DFT results

interstitial C defect in the near-interface region of a SiO₂/4H-SiC(11-20) stack, 4.6 Å into the amorphous SiO2 from interface 2, bonded to 1 O + 1 Si at charge +2, bonded to 1 O + 2 Si at charge -2 | DFT-HSE06 (remark: one site in one model; one charge is only metastable; not converged with the cell's size; this method missed its lab check) | vertical level above valence band of 4H-SiC (charge -2 to -1) 2.27 eV | relaxation energy after the vertical transition (charge -2 to -1) 1.39 eV | mass-weighted displacement ΔQ between the charge states (-1/-2) 2.9 amu^½ Å